Computed values

* LaNiAs (space group P-6m2): PBE theoretical density 7.26 g/cm³, decomposition energy (negative if stable) 12 meV per atom, cohesive energy 5.05 eV per atom, total density of states (TDOS) at EF 0.48 per eV per atom
* NaY(CN2)2 (space group R-3m): PBEsol theoretical density 2.81 g/cm³
* LiSbTe (space group F-43m): LDA theoretical density 5.91 g/cm³, total density of states (TDOS) at EF 0.43 per eV per atom
* Li5CuSn2 (space group I-42d): r2SCAN theoretical density 4.23 g/cm³, decomposition energy (negative if stable) 18 meV per atom, cohesive energy 2.65 eV per atom, total density of states (TDOS) at EF 0.30 per eV per atom
* Pd2Tl6S3 (space group P31m): r2SCAN+rVV10 theoretical density 9.44 g/cm³, cohesive energy 3.21 eV per atom, total density of states (TDOS) at EF 0.068 per eV per atom
* CaB2O4 (space group Pbcn): r2SCAN theoretical density 2.71 g/cm³, decomposition energy (negative if stable) 22 meV per atom, cohesive energy 6.60 eV per atom [measured: density = 2.7 g/cm³ (orthorhombic)]
* Li5Ni2CrO4F4 (space group C2/m): r2SCAN+U theoretical density 4.15 g/cm³, decomposition energy (negative if stable) 48 meV per atom
* LiCdP (space group Pnma): r2SCAN theoretical density 4.43 g/cm³, decomposition energy (negative if stable) 103 meV per atom, cohesive energy 2.48 eV per atom
* Tc4Fe2GeSb (space group R-3m): r2SCAN theoretical density 10.20 g/cm³, decomposition energy (negative if stable) 66 meV per atom, cohesive energy 5.10 eV per atom, total density of states (TDOS) at EF 0.63 per eV per atom
* Mo5Re3 (space group Im-3m): r2SCAN theoretical density 14.07 g/cm³, decomposition energy (negative if stable) 52 meV per atom, cohesive energy 6.31 eV per atom, total density of states (TDOS) at EF 0.83 per eV per atom
* Li3NiMoO5 (space group P-1): r2SCAN theoretical density 4.78 g/cm³, decomposition energy (negative if stable) 53 meV per atom, cohesive energy 4.93 eV per atom
* Ga3AsP2 (space group I-4m2): r2SCAN theoretical density 4.55 g/cm³, decomposition energy (negative if stable) 7 meV per atom, cohesive energy 3.52 eV per atom
* AuF3 (space group P212121): r2SCAN+rVV10 theoretical density 7.35 g/cm³, decomposition energy (negative if stable) 8 meV per atom, cohesive energy 2.76 eV per atom [measured: AuF3 (hexagonal, P6122): density = 6.75 g/cm³ (298 K)]
* Ba2CaSeO6 (space group Fm-3m): r2SCAN theoretical density 5.89 g/cm³, decomposition energy (negative if stable) -58 meV per atom, cohesive energy 4.95 eV per atom
* ZrBeB (space group I41md): r2SCAN theoretical density 5.24 g/cm³, decomposition energy (negative if stable) 31 meV per atom, cohesive energy 5.85 eV per atom, total density of states (TDOS) at EF 0.40 per eV per atom
* cotunnite-type SrH2: r2SCAN+rVV10 theoretical density 3.39 g/cm³, decomposition energy (negative if stable) -594 meV per atom, cohesive energy 2.89 eV per atom [measured: density = 3.27 g/cm³ (distorted PbCl2 type), cohesive energy = 2.69 eV per atom]
* Nb4Re3Ge (space group Im-3m): r2SCAN theoretical density 12.79 g/cm³, cohesive energy 6.68 eV per atom, total density of states (TDOS) at EF 0.829 per eV per atom
* NaMg3In2 (space group P4/mmm): r2SCAN theoretical density 3.78 g/cm³, decomposition energy (negative if stable) 44 meV per atom, cohesive energy 1.95 eV per atom, total density of states (TDOS) at EF 0.39 per eV per atom
* PbY2Te4 (space group P2/m): r2SCAN+rVV10 theoretical density 6.02 g/cm³, decomposition energy (negative if stable) 35 meV per atom, cohesive energy 4.42 eV per atom
* LuB2C (space group Pbam): r2SCAN+rVV10 theoretical density 8.65 g/cm³, decomposition energy (negative if stable) -18 meV per atom, cohesive energy 6.88 eV per atom, total density of states (TDOS) at EF 0.18 per eV per atom
* chalcopyrite ZnSnAs2: r2SCAN theoretical density 5.48 g/cm³ [measured: density = 5.53 g/cm³ (298 K, pycnometry)]
* Li2LaAl (space group Fm-3m): r2SCAN theoretical density 3.48 g/cm³, decomposition energy (negative if stable) 21 meV per atom, cohesive energy 2.88 eV per atom, total density of states (TDOS) at EF 0.23 per eV per atom
* Ra2Mg (space group I4/mmm): r2SCAN theoretical density 4.76 g/cm³, decomposition energy (negative if stable) 35 meV per atom, cohesive energy 1.52 eV per atom, total density of states (TDOS) at EF 0.97 per eV per atom
* LaB3N4 (space group P-6m2): r2SCAN theoretical density 4.20 g/cm³, cohesive energy 6.53 eV per atom